Task: estimate the HSE06 ΔSCF on r2SCAN+rVV10 geometries result for a C atom (in C4H10GaO3; bonded to 2 H, O and C) of the adsorbed product of the step O-GaEt2* + O3 → O-GaEt(CH2CH2-OOOH)* (earlier: GaEt3 binds at O-H and loses Et as C2H6) on α-cristobalite SiO2(101) with 4.9 single silanols per nm² (coverage 0.61 per nm²) (remark: not checked against measurements; the product may have lower forms).
Answer: shift in carbon 1s binding energy from that of carbon bonded to 3 H and one C in gaseous triethylgallium (TEG) 1.40 eV

Task: estimate the PBEsol ΔSCF on r2SCAN+rVV10 geometries result for a C atom (bonded to 3 H and N, and to Hf of the surface) of intact adsorbed ZrCp(NMe2)3 on bare, unpassivated (-111) surface of the monoclinic polymorph of HfO2 (0.76 nm⁻² coverage) (remark: not checked against measurements).
Answer: C 1s core-level shift relative to C bonded to 3 H and N in gas-phase ZrCp(NMe2)3 0.07 eV